DFT results

We ran r2SCAN on LaPdAs in Cmcm, no. 63 and found that its lattice constant a is 4.406 Å, its lattice constant b is 7.633 Å, its lattice constant c is 8.009 Å, its density is 7.898 g/cm³, its mean distance to the nearest neighbour is 2.775 Å and its mean distance from La to its 12 nearest neighbours is 3.237 Å.
We ran PBEsol+DMFT on the (101) surface of Hf5MnSb2 in I4/mcm (4.9 Å film) and found that its calculated band gap is 0.0 eV.
We ran PET-OMat-S (machine-learned potential) on Ti3Pd3Ge2Si in P-62m and found that its shear modulus (Hill average) is 65.79 GPa, its Young's modulus (Hill average) is 172.6 GPa, its elastic constant C11 is 239.0 GPa, its elastic constant C12 is 112.0 GPa, its elastic constant C13 is 119.3 GPa and its elastic constant C33 is 197.2 GPa.
We ran HISS on PtAu(101̄0) in P6₃/mmc, no. 194 (t_film = 9.7 Å) (remark: doubtful) and found that its density of states within about 0.4 eV of the Fermi level is 0.434 states/eV per atom.
We ran r2SCAN on a Fe-on-Mn substitution in quadruple perovskite CaCu₃Mn₄O₁₂ in Im3̄, no. 204 (x_Fe = 25%) (remark: doubtful) and found that its net spin moment of the cell is 16 μB.
We ran r2SCAN on a neutral Cl vacancy in Cs2RhF4Cl2 in I4/mmm (36-atom cell) and found that its net spin moment of the cell is 3 μB and its largest spin moment on one atom is 0.604 μB.
When CrTi₂NbN₄ in P2/m, no. 10 is calculated with HSE06, the calculated band gap is 0.0 eV.
When Nb₃WMo₂(010) in Cm, no. 8 (t_film = 8.0 Å) is calculated with PBEsol, the work function is 3.9 eV.
When Ir(101̄1) in R3̄m, no. 166 (t_film = 11.7 Å) is calculated with HSE06, the work function is 5.5 eV. When Ir (fcc (A1), Fm-3m) is measured, the work function is 5.4 eV.
We ran HSE06 on BaCaPt(100) in P4/nmm, no. 129 (t_film = 11.8 Å) and found that its density of states within about 0.2 eV of the Fermi level is 0.469 states/eV per atom.
When Rb₂CoO₃ in Cmce, no. 64 is calculated with CHGNet 0.3.0 (machine-learned potential) (remark: not the ground state), the volume is 20 Å³/atom.
We ran HSE12s on Co₃PtPd₂(100) in C2/m, no. 12 (t_film = 16.4 Å) and found that its calculated band gap is 0.0 eV.